In-Ga-Al compound In2Ga2Al [#127] by r2SCAN meta-GGA → imaginary part of the interband dielectric function at 3 eV 6.5, imaginary part of the interband dielectric function at 5 eV 1.3
MgZrWO6 [P42nm] by r2SCAN shifted to the HSE06 gap → no(589 nm) 2.22, index of refraction for c-polarized light (589 nm) 2.29
barium uranium titanium oxide (Ba4UTi3O12) [#139] by r2SCAN+U → effective hole mass parallel to the ab plane 1.0 m₀
V-W compound VW [#65] by r2SCAN meta-GGA → maximum ρλ over the transport axes 6.16 ×10⁻¹⁶ Ω m²
thallium cobalt iron bromide (TlCoFe2Br8) [#1] by r2SCAN+U+rVV10 → hole mass along an axis tilted 5° from [1−10] 3.6 m₀, hole mass along an axis tilted 4° from [111] 20 m₀, hole mass along an axis tilted 5° from [11−1] 32 m₀
La-Y-Ir compound La2YIr9 [#166] by r2SCAN meta-GGA → unscreened intraband plasma energy 2.99 eV, smallest principal value of unscreened ħω_p 2.93 eV, plasmonic FOM (−Re ε/Im ε) at 633 nm 0.21, αs (opaque sample) 37 %, light transmittance τv of a 10 nm layer 17 %, spectral width of the indefinite-permittivity range 0.00 eV
strontium platinum phosphide (SrPtP2) [#10] by r2SCAN meta-GGA → average partial charge on strontium by Bader partitioning 1.46 e, average partial charge on platinum by Bader partitioning -0.56 e, average partial charge on phosphorus by Bader partitioning -0.45 e
Fr2P2S6 [#71] by r2SCAN+rVV10 → Fr-site Vzz 10.1 ×10²¹ V/m², EFG asymmetry parameter η at the Fr site 0.64, P-site Vzz -5.10 ×10²¹ V/m², EFG asymmetry parameter η at the P site 0.46
rubidium samarium bismuth selenide (Rb4Sm3BiSe8) [#166] by r2SCAN+rVV10 shifted to the HSE06 gap (remark: 4f levels left out) → direct absorption onset at α = 1 μm⁻¹ 3.05 eV, calculated offset of the absorption onset above the band gap 0.15 eV, direct absorption onset at α = 10 μm⁻¹ 3.43 eV, absorption coefficient at 589 nm from direct transitions 0.00 per μm, η_max of an ideal 0.5 μm thick solar cell (direct transitions only) 3.9 %
Ba-Sc-Bi compound BaScBi3 [#57] by r2SCAN+rVV10 → total DOS at the Fermi energy calculated with SOC 0.55 per eV per atom
K8Bi2Po [Immm] by r2SCAN+rVV10 → ΔE_hull 2 meV/atom, cohesive energy 2.01 eV/atom, mass density 3.43 g cm⁻³, ΔEf with SOC -0.632 eV/atom
rubidium gadolinium tungsten oxide (RbGdW2O8) [#15] by r2SCAN meta-GGA → B/G 2.16, longitudinal wave speed cL 4.64 km/s, transverse wave speed cT 2.49 km/s, mean sound speed 2.78 km/s, characteristic Debye temperature Θ 346 K, κph,min 0.94 W m⁻¹ K⁻¹